{"formula": "Ta2Mo4B3C", "sg": "Amm2", "xc": "r²SCAN", "formation energy per atom [eV/atom]": -0.29}
{"formula": "Hf-Ti-Pd-Al compound HfTiPd4Al2", "sg": "P-6m2", "case": "Ge_Al, 1 in 8", "xc": "GGA-PBEsol", "substitution energy E_sub [eV]": 0.31}
{"formula": "CoTeS", "case": "sheet", "xc": "r²SCAN", "unit-cell edge length a [angstrom]": 3.364, "thickness excluding van der Waals radii [angstrom]": 2.799}
{"formula": "Ti-Nb-Co compound Ti2Nb4Co7", "sg": "R3m", "case": "Hf_Ti (15-fold site), 1 in 8", "xc": "GGA-PBEsol", "electronic density of states near the Fermi level (within about 0.4 eV) [states/eV per atom]": 1.245, "spin polarisation near the Fermi level [%]": -5.85, "net μ_spin per cell [Bohr magnetons]": 7.244, "highest spin magnetic moment among all atomic sites [Bohr magnetons]": 0.813}
{"formula": "Zr2VPt", "sg": "P4/mmm", "xc": "GGA-PBEsol", "electronic density of states near the Fermi level (within about 0.4 eV) [states/eV per atom]": 1.046}
{"formula": "Nb-Co compound NbCo", "sg": "Pnma", "case": "(0 1 0) slab, 5.9 Å film", "xc": "r²SCAN", "vacuum work function [eV]": 4.50}
{"formula": "calcium iridium nickel phosphide (Ca2Ir4NiP3)", "sg": "P-4m2", "case": "Cu_Ir (site 3 of 3), 1 in 12", "xc": "GGA-PBEsol", "remark": "doubtful: it relaxed to a cell whose proportions differ from the given one's by over 8%", "substitution energy E_sub [eV]": 0.28}
{"formula": "Co-Pd compound Co4Pd", "sg": "R-3m", "case": "(10-11) slab, 4.4 Å film", "xc": "optB88-vdW", "electronic density of states near the Fermi level (within about 0.2 eV) [states/eV per atom]": 1.096, "spin polarisation near the Fermi level [%]": -73.77, "highest spin magnetic moment among all atomic sites [Bohr magnetons]": 1.938}
{"formula": "Zr-Au-Cu compound ZrAuCu", "sg": "P-6m2", "case": "(11-20) slab, 6.7 Å film", "xc": "HSE", "vacuum work function [eV]": 4.29}
{"formula": "Ag6Cu", "sg": "R-3m", "case": "(11-20) surface, 7.1 Å film", "xc": "HISS", "calculated E_g [eV]": 0.00}
{"formula": "paramontroseite VO2", "sg": "Pnma", "case": "Y substituting for V, 1 in 8", "xc": "HSE", "net μ_spin per cell [Bohr magnetons]": 6, "highest spin magnetic moment among all atomic sites [Bohr magnetons]": 0.880}
{"formula": "Tb-Ga compound TbGa2", "sg": "P6/mmm", "case": "(11-20) slab, 4.2 Å film", "xc": "GGA-PBEsol", "surface energy σ [J/m²]": 1.35}
{"formula": "Ti-Cr-Co compound Ti2CrCo", "sg": "P4/mmm", "case": "neutral Ti_Co, 32-atom cell, from the pure elements", "xc": "PET-OMat-S (machine-learned potential)", "defect formation enthalpy ΔH_f [eV]": 1.51}
{"formula": "V2GaC MAX phase", "case": "Fe_V, 25% Fe", "xc": "r²SCAN+rVV10", "electronic density of states near the Fermi level (within about 0.4 eV) [states/eV per atom]": 0.484, "spin polarisation near the Fermi level [%]": -25.02, "net μ_spin per cell [Bohr magnetons]": 1.833, "highest spin magnetic moment among all atomic sites [Bohr magnetons]": 1.987}
{"formula": "Rh2O3(II)-type diiron trioxide", "xc": "GGA-PBEsol", "electronic density of states near the Fermi level (within about 0.4 eV) [states/eV per atom]": 0.778, "spin polarisation near the Fermi level [%]": -82.91, "highest spin magnetic moment among all atomic sites [Bohr magnetons]": 0.887, "experiment": "Fe2O3 (α, corundum, R-3c): ordered moment 5 μB (for Fe, approximate, neutron diffraction)"}
{"formula": "In5Ga3Te2Se6", "sg": "Cm", "case": "sheet, 2 layers", "xc": "PET-OMAD-S+D3(BJ) (machine-learned potential)", "energy of cleavage [J/m²]": 0.49}
{"formula": "Sc-Rh-Sn compound Sc5Rh4Sn", "sg": "P4/mmm", "case": "(1 1 0) slab, 8.9 Å film", "xc": "GGA-PBEsol", "electronic density of states near the Fermi level (within about 0.2 eV) [states/eV per atom]": 0.732}
{"formula": "titanium manganese selenide (Ti4MnSe8)", "sg": "I-4m2", "case": "neutral v_Se (4-fold site), 26-atom cell, from the pure elements", "xc": "PET-OMat-S (machine-learned potential)", "defect formation enthalpy ΔH_f [eV]": 1.90}
{"formula": "Rb2Ba3Cu2Sb2S10", "sg": "C2/m", "case": "neutral H_i, 38-atom cell", "xc": "vdW-DF-cx", "remark": "doubtful: the run may have ended in a false, metastable or unconverged electronic or spin state", "net μ_spin per cell [Bohr magnetons]": 0.002, "highest spin magnetic moment among all atomic sites [Bohr magnetons]": 0.000}
{"formula": "barium ytterbium rhenium oxide (Ba2YbReO6)", "sg": "Fm-3m", "case": "As_O, 1 in 24", "xc": "r²SCAN", "avg. dopant–NN distance [angstrom]": 2.248, "relative change in volume per atom [%]": 4.382}
{"formula": "Sc-Zn-In compound ScZnIn2", "case": "(001) film, about 7 Å thick ({0001} on the underlying hexagonal axes), with Mg for the outermost In", "xc": "HSE", "calculated E_g [eV]": 0.00}
{"formula": "Rb2N3I", "sg": "P4/mbm", "case": "Ge_N (5-fold site), 1 in 12", "xc": "r²SCAN+D3(BJ)-ATM", "net μ_spin per cell [Bohr magnetons]": 1, "highest spin magnetic moment among all atomic sites [Bohr magnetons]": 0.140}
{"formula": "Sr4IrPd", "sg": "C2/c", "xc": "GGA-PBEsol", "mean atomic volume [Å³/atom]": 31.1}
{"formula": "Sc-Ti-Ga compound ScTi2Ga4", "sg": "I4/mmm", "case": "(1 0 1) slab, 8.3 Å film", "xc": "r²SCAN", "average nearest-neighbor distance ⟨d_NN⟩ [angstrom]": 2.641, "geometric slab thickness excluding atomic radii [angstrom]": 6.552, "shortest interatomic distance [angstrom]": 2.591}
{"formula": "tungsten aluminum oxide (WAlO4)", "sg": "Cmmm", "xc": "r²SCAN+SOC", "electronic density of states near the Fermi level (within about 0.4 eV) [states/eV per atom]": 0.173}
{"formula": "MgRuAs", "sg": "P-62m", "case": "(10-10) surface, 11.6 Å film", "xc": "r²SCAN+SOC", "surface energy σ [J/m²]": 1.45}
{"formula": "titanium molybdenum carbide (TiMoC)", "sg": "R3m", "case": "B_C (site 2 of 2), 1 in 8", "xc": "r²SCAN", "unit-cell edge length a [angstrom]": 5.974, "c [angstrom]": 14.85, "average nearest-neighbor distance at the 6-coordinate dopant site [angstrom]": 2.149, "relative change in volume per atom [%]": 0.803}
{"formula": "Ta-Nb-Ru compound Ta2Nb3Ru", "sg": "Cmmm", "xc": "GGA-PBEsol", "formation energy per atom [eV/atom]": -0.15}
{"formula": "tantalum zinc nitride (Ta3Zn2N)", "sg": "P4132", "case": "Hf_Ta, 1 in 12", "xc": "GGA-PBEsol", "substitution energy E_sub [eV]": -0.23}
{"formula": "CrMoPt6", "sg": "P-6m2", "xc": "r²SCAN", "unit-cell edge length a [angstrom]": 5.516, "c [angstrom]": 4.580, "avg. distance from Mo to its 12 NNs [angstrom]": 2.766}
{"formula": "yttrium nickel boride (Y2Ni6B)", "sg": "Fm-3m", "xc": "HSE", "remark": "doubtful: the average over energy may be far from the value at the Fermi level itself, and can even change the other way", "electronic density of states near the Fermi level (within about 0.2 eV) [states/eV per atom]": 0.662}
{"formula": "titanium iridium oxide (Ti3IrO)", "sg": "I4/mcm", "case": "neutral H_i, 30-atom cell", "xc": "LDA", "electronic density of states near the Fermi level (within about 0.4 eV) [states/eV per atom]": 0.848}